First-principles data

HSE06 run on FeCo3 (P63/mmc) finished: E_f = -0.15 eV atom⁻¹
r2SCAN run on AgRb₅O₂Se (P4/mmm) finished: average volume per atom = 32.6 Å^3/atom
r2SCAN0 run on PdSrCl₆ (R3̄m) finished: theoretical minimum direct energy gap = 2.817 eV
rVV10 run on ZnSn3O4 (I4mm) finished: average electron effective mass = 0.39 m₀
HSE06+D3 run on Al₃Ga₅Se₇S (P3m1), pressurized to 1.5 GPa finished: theoretical E_gap = 1.64 eV
HSE06 run on CsGeO₆I (P312) finished: average volume per atom = 16.8 Å^3/atom
mBJ run on SiC (P3m1), +0.75% [112̄0]/[0001] shear strain finished: absorption edge at α = 10 μm⁻¹ = 5.571 eV, reflectivity R(λ = 589 nm) = 18.64 %, refractive index at a wavelength of 589 nm = 2.519, extinction coefficient κ (λ = 589 nm) = 0.000, refractive index at a wavelength of 193 nm = 3.814, extinction coefficient κ (λ = 193 nm) = 0.720 [experiment: unstrained SiC (β (cubic)): refractive index 2.63 (at 671 nm, approximate)]
r2SCAN+D3(BJ) run on Sc₂Si₄O₁₁ (P1̄) finished: average volume per atom = 14.3 Å^3/atom
PBEsol run on BiScBa₂O₆ (Fm3̄m) finished: E_f = -2.56 eV atom⁻¹
PET-MAD-S 1.6 (machine-learned potential) run on GeMo₂C₂Sn (I4̄m2) (remark: without LO-TO splitting) finished: highest Γ-point phonon frequency = 576 cm^-1
PET-MAD-S 1.6 (machine-learned potential) run on Cu₃K₂FrSb₂ (R3̄m) finished: C44 = 16.09 GPa, Hill-averaged Poisson ratio = 0.293, longitudinal sound velocity v_l (polycrystalline) = 2.699 km s⁻¹, S-wave velocity of the polycrystalline material = 1.460 km s⁻¹, θ_D from the mean sound velocity = 154.8 K
r2SCAN run on LuV2 (P6/mmm), on the lattice of UV2 finished: theoretical E_gap = 0.00 eV
HSE06+D3 run on C₄H₆N₄O₃Se₂ (P1̄), pressurized to 2 GPa finished: theoretical minimum direct energy gap = 4.096 eV
PBEsol run on Fe₃Se (Cmcm) finished: E_f = 0.12 eV atom⁻¹
PBEsol run on SrBaHfVO6 (F-43m), spins ferromagnetic finished: unit cell dimension a = 7.983 Å, ρ_calc = 7.187 g/cc, mean nearest-neighbor separation = 2.122 Å
r2SCAN run on Cd₃Au₄Mn (I4/mmm), cell parameters taken from MnAu₄Zn₃ finished: total magnetic moment per atom = 0.50 μ_B/atom
r2SCAN run on CuZn₃Ru₄V₄ (I4mm) finished: unit cell dimension a = 4.201 Å, lattice constant c = 18.10 Å, ρ_calc = 9.023 g/cc, mean nearest-neighbor separation = 2.500 Å
PBEsol run on MnAgIn2Te4 (I-42m) finished: bulk modulus B = 38 GPa
evGW0@r2SCAN run on Na₂CsAs (Fm3̄m) finished: theoretical minimum direct energy gap = 1.774 eV
SevenNet-0 (machine-learned potential) run on Nb3PdO8 (Cm) (remark: doubtful: the cell is unstable against strain in DFT) finished: polycrystalline shear modulus in the Voigt-Reuss-Hill approximation = 19.40 GPa, VRH Young's modulus = 51.52 GPa, Hill-averaged Poisson ratio = 0.328, longitudinal sound velocity v_l (polycrystalline) = 4.174 km s⁻¹, S-wave velocity of the polycrystalline material = 2.112 km s⁻¹, θ_D from the mean sound velocity = 277.9 K
AK13 run on Sn3O4 (P21/c), +0.75% uniaxial strain along [001] finished: average electron effective mass = 0.65 m₀
PET-OMAD-S (machine-learned potential) run on Zn₂Sn₂SeTe₃ (I4/mmm) finished: E_f = -0.23 eV atom⁻¹
PET-OMAD-S (machine-learned potential) run on Pb₂Ru₃VNb (R3m) (remark: without LO-TO splitting) finished: highest Γ-point phonon frequency = 233 cm^-1
r2SCAN run on Fe₂Pb₂NaN₃ (C2/c) finished: average distance from the Pb site to its 5 nearest neighbors = 2.719 Å